First-principles data

Crystal	Case	Functional	Remark	Result
Bi_4 cluster on H-terminated 4H-SiC(0001) (one H per top-layer Si atom)	lowest total energy among the structures sampled, no cluster-surface reaction	GGA-PBEsol	the same calculation in r2SCAN+rVV10 missed its lab check	average binding energy per atom of the supported cluster, free-atom reference (positive = bound) 2.44 eV; energy cost of dividing into two surface-bound clusters with 2 and 2 atoms 3.46 eV
Mg_2 cluster on the clean InP(110) surface	lowest total energy among the structures sampled, no cluster-surface reaction	HSE06+D3(BJ)//r²SCAN+rVV10	the same calculation in r2SCAN+rVV10 missed its lab check; the flat form isn't level	average binding energy per atom of the supported cluster, free-atom reference (positive = bound) 1.53 eV
Sn_5 on Si(111) terminated with 1 ML CH₃, counted as one CH₃ per top Si atom	lowest total energy among the structures sampled, no cluster-surface reaction	rev-vdW-DF2	the same calculation in r2SCAN+rVV10 missed its lab check; the program warned about an electronic state	average binding energy per atom of the supported cluster, free-atom reference (positive = bound) 2.56 eV
Pt_2/ML-MoTe₂ (ML = monolayer)	lowest total energy among the structures sampled, no cluster-surface reaction	rev-vdW-DF2	the same calculation in r2SCAN+rVV10 missed its lab check; the program warned about an electronic state	average binding energy per atom of the supported cluster, free-atom reference (positive = bound) 3.50 eV
supported Pt_6 cluster on NH₂- and NH-covered β-Si₃N₄(10-10) (4.5 and 4.5 per nm², respectively)	lowest total energy among the structures sampled, no cluster-surface reaction	GGA-PBEsol	the same calculation in r2SCAN+rVV10 missed its lab check; a lower flat form between the capping groups may have been missed; rests on an intact structure that is metastable against reacting with the surface; the program warned about an electronic state; the flat form isn't level	average binding energy per atom of the supported cluster, free-atom reference (positive = bound) 4.66 eV
a 4-atom In cluster on α-cristobalite SiO2(101) with 2.4 OSiMe3 and 2.4 OH per nm²	lowest form found, unreacted with the surface	GGA-PBEsol	the same calculation in r2SCAN+rVV10 missed its lab check; may include a change of the surface itself; an atom lies within the surface; the flat form isn't level	average binding energy per atom of the supported cluster, free-atom reference (positive = bound) 1.44 eV; energy cost of dividing into two surface-bound clusters with 2 and 2 atoms 2.27 eV
Nb_3 on bare Ge(100)-p(2×2) featuring buckled surface dimers, no passivation	lowest total energy among the structures sampled, no cluster-surface reaction	rev-vdW-DF2	the same calculation in r2SCAN+rVV10 missed its lab check; may include a change of the surface itself; an atom lies within the surface; the program warned about an electronic state; the flat form isn't level	average binding energy per atom of the supported cluster, free-atom reference (positive = bound) 6.39 eV
5-atom In cluster on bare C54-TiSi₂(001)	lowest total energy among the structures sampled, no cluster-surface reaction	RPBE	the same calculation in r2SCAN+rVV10 missed its lab check; the thin slab distorts; the surface is metastable, as it has a lower form	average binding energy per atom of the supported cluster, free-atom reference (positive = bound) 2.09 eV